Computed values

formula & symmetry & case & method & result & measured \\
\hline
monoclinic Na4GeO3 & Cc & keeping the Na4SnO3 lattice & DFT (r2SCAN) & mean nearest-neighbour distance 2.096 Å; ⟨dNN⟩ (Ge site, 3-fold coordination) 1.860 Å & - \\
tungsten & - & - & DFT-PBE & incompressibility 306 GPa & bulk modulus = 323.2 GPa (300 K) \\
monoclinic ordered HfS0.6Se1.4 & Cm & - & PBE+D3(BJ) & ⟨dNN⟩ (Hf site, 6-fold coordination) 2.632 Å & - \\
rhombohedral Bi2Sb2S3Te3 & R3m & - & PBE+D3(BJ) & formation energy per atom -0.31 eV/atom & - \\